Simulation summary

compound	symmetry	system	theory	remark	theoretical bandgap energy [eV]	measured
2H-SrNiO3	-	-	GW (G₀W₀@HSE06)	-	3.79	-
Ti5VAg8	Cmmm	-2.4% equibiaxial strain in (001)	PBEsol+DMFT	not the ground state	0.00	-
C10H6Cl2CuI4N2	P-1	-	vdW-DF-C09	doubtful: the cells may be in different spin or electronic states, so their differences needn't come from the stated change	0.51	-
TiRuO3	R3c	-	GW (G₀W₀@r²SCAN)	-	0.99	-
LiLuO2	I41/amd	+0.75% biaxial strain in the (110) plane	AM05	-	3.97	-
As2Se3	C2/m	-1% uniaxial strain along [010]	r²SCAN+D3(BJ)	-	0.80	unstrained As2Se3 (amorphous): optical gap = 1.8 eV (bulk glass)
MgBeZn2Se4	Ama2	-	PBE0	-	3.65	-
delta-VPO5	-	+2% strain along [001], no Poisson relaxation	GW (G₀W₀@r²SCAN)	-	3.83	-
Ag7Al	Fmmm	-	HSE06	-	0.00	-
ZrIrCo4	F-43m	+1.5% uniaxial strain along [001]	HSE06	-	0.00	-
SO2	Aea2	-1% uniaxial strain along [010]	evGW0@r²SCAN	-	7.46	-
tetragonal SrSnO3	I4/mcm	-	HSE06	-	3.53	SrSnO3 (Pnma): band gap = 3.93 eV
Ca2H3Br	P-3m1	+1.6% strain along [0001], no Poisson relaxation	DSH	-	3.19	-
HfTaTeSSe2	C2/m	(010) plane strained biaxially by +1.6%, remaining dimensions unchanged	rev-vdW-DF2	-	0.00	-
C26H28N4O2	P21/c	-	ωB97X	-	6.86	-
Ti2InN	P63/mmc	+1.5% equibiaxial strain in (0001)	PBEsol	-	0.00	unstrained Ti2InN (Cr2AlC type, P63/mmc): band gap = 0 eV (a metal, no gap)
SnS3	P21/m	at 1.5 GPa	r²SCAN	-	0.37	-
Sc4AgNi2Cd	R-3m	constrained to the Sc4AgNi2Zn lattice	HISS	-	0.00	-
LaInCu2Te4	P2/m	on the lattice of YInCu2Te4	r²SCAN	doubtful: the gap is so narrow that the bands may be crossed or inverted	0.13	-
MgSiAsP	C2	C2 ordering	GW (G₀W₀@r²SCAN)	-	1.92	-
MgCd3Se3Te	Pmm2	-0.5% equibiaxial strain in (001)	HSE06	-	0.00	-
Cr4TlGa	P4/nmm	-	mBEEF	-	0.00	-
Ti2WMoS8	Pmm2	-	HSE06	-	0.00	-
Ge3SeTe2	Immm	-	PBEsol	doubtful: the gap is so narrow that the bands may be crossed or inverted	0.03	-